Simulation summary

| Compound | Symmetry | System | Method | Remark | Result |
|---|---|---|---|---|---|
| the aqueous equilibrium [TaF(OH)5]⁻ + HF ⇌ [TaF2(OH)4]⁻ + H2O | - | - | PBE0-D3(BJ)/SMD//B3LYP-D4 with no outer waters | not checked against measurements, and ωB97M-V/SMD's mean absolute error on binding constants is 8.1 log units | decimal logarithm of the equilibrium constant K at 25 °C 10.3 |
| InGaZnO4 | #10 | hydrogen–oxygen defect pair (H_i–O_i), cation-ordered structure, lowest-energy configuration for each charge state | DD-r2SCAN | not checked against measurements | transition level ε(1+/1-) measured from the VBM 2.47 eV; rate of change with pressure of ET − EV for the (+1/-1) level -8 meV/GPa; d[EC − ε(+1/-1)]/dP 31 meV/GPa |
| Cu | #225 | (110) cleavage with H occupying interstitial sites on the fracture plane, 2.77 H atoms/nm² (1 per 4 primitive surface cells), charge-neutral supercell, cleaved between atomic layers 1.26 Å apart | RPBE on rescaled r2SCAN geometries | - | segregation energy per H atom from the bulk to the relaxed fracture surface (negative for an embrittler) -0.59 eV; relative change in relaxed work of separation with respect to the pure crystal -9.3 % |
| amorphous In-Ga-Zn oxide (In:Ga:Zn = 3:1:1) | - | Ga atom (bonded to 4 O; 3.45 Å from the defect) at interstitial H (charge +1; as a hydroxyl; nearest metals In at 2.4 Å, In at 2.5 Å, In at 2.6 Å, Ga at 3.1 Å and In at 3.1 Å) | r2SCAN meta-GGA | such values missed their lab check; a learned potential made the glass | C_Q(⁷¹Ga) -13.0 MHz; EFG tensor asymmetry 0.55 |
| O-adsorbed RuAl(110) (θ = 16.0 O/nm², initially adsorbate-free surface) | - | surface area of 1.00 nm² per cell | r2SCAN+rVV10 | a rebuilt layer, which a real surface needn't reach; r2SCAN+rVV10's magnetism here may be an artefact | mean Bader charge before the modification, lifted surface Al bonded to 4 O of the added atoms 2.07 e; ⟨q_Bader⟩ after modification, lifted surface Al bonded to 4 added O 2.57 e |
| Rh substituted at the W position in non-crystalline W2N | - | average over sites | r2SCAN meta-GGA | not checked against measurements; a learned potential made the glass | E_sub (vs. bulk Rh and bulk W) -0.43 eV |
| amorphous Al2O3 with 7.2 OH groups/nm² | - | Cl atom (bonded to Si; Cl-Si 2.08 Å) of intact adsorbed SiMeCl3, surface concentration Γ = 0.90 nm⁻² | PBEsol ΔSCF on r2SCAN+rVV10 geometries | not checked against measurements; one small patch, and a learned potential made the glass; the surface is metastable, as it has a lower form; at best metastable, as a reacted form is lower; a bond of the surface opens | core-level Cl 2p3/2 binding-energy shift (relative to Cl bonded to Si in gaseous SiMeCl3) -1.80 eV |
| CH3NCH2(ads) → CH3NCH(ads) + H(ads) on CoSi(100) with mixed Co/Si termination | - | - | rev-vdW-DF2 | this method missed its lab check | activation energy (Ea) relative to the adsorbed reactant state 0.63 eV; TS energy vs. gas-phase reactant -1.26 eV |